Calculated properties

PBEsol+DMFT predicts that tetragonal Ag<sub>2</sub>Co<sub>5</sub> (I4/mmm) has a largest screened d-shell local moment in the paramagnetic phase of 1.124 μB, a largest unscreened (instantaneous) d-shell local moment of 1.703 μB and a ratio of the quasiparticle effective mass to the band mass of 3.184.
DFT (LDA) gives rhombohedral Pb<sub>3</sub>S<sub>4</sub>Sn (R-3m) (at 8 gigapascals) a lowest zone-centre optic mode frequency (negative when imaginary) of 53.81 cm-1.
evGW0@r2SCAN gives Ba4PbO5 (I4) (+1% biaxial strain in the (001) plane) a calculated min. direct gap of 3.801 eV.
PET-MAD-S 1.6 (machine-learned potential) predicts that orthorhombic CoHf<sub>2</sub>N (Cmcm) (uniaxial strain ε = -0.8% along [010]) has a volume of 13.7 Å³ per atom.
DFT-HSE06 predicts that tetragonal FrHgLiS<sub>2</sub> (I-4m2) (+2.25% shear, axes [110] and [001]) has a calculated E<sub>g</sub> of 2.06 eV.
GW (G₀W₀@r2SCAN) gives rhombohedral Al<sub>2</sub>As<sub>2</sub>Ca (R-3m) (constrained to the CaIn<sub>2</sub>As<sub>2</sub> lattice) a calculated min. direct gap of 0.888 eV.
DFT-HSE06 gives Na3MnH6 (R-3) a volume of 10.7 Å³ per atom.
BEEF-vdW gives orthorhombic AgLaSe<sub>3</sub>Sr (Cmcm) a ΔH<sub>f</sub> of -1.59 eV/atom.
GFN1-xTB (tight binding) predicts that trigonal As<sub>5</sub>In<sub>6</sub>Sb (P3m1) has a volume of 29.1 Å³ per atom.
PET-MAD-S 1.6 (machine-learned potential) predicts that orthorhombic H<sub>3</sub>Na<sub>2</sub>Rb (Immm) (uniaxial strain ε = -0.75% along [001]) has a lowest zone-centre optic mode frequency (negative when imaginary) of 80.38 cm-1.
DFT-PBEsol gives rhombohedral Be<sub>2</sub>S<sub>5</sub>Zn<sub>3</sub> (R3m) an elastic constant C<sub>13</sub> of 47.53 GPa, an elastic constant C<sub>33</sub> of 178.7 GPa, an elastic constant C<sub>44</sub> of 35.74 GPa, a ν<sub>H</sub> of 0.288, an aggregate compressional wave velocity V<sub>P</sub> of 6.212 km/s and a speed of sound (shear waves, polycrystal) of 3.387 km/s.
rev-vdW-DF2 gives Rb3TaSe2Po2 (Fmm2) a CBM effective mass of 0.91 m_0.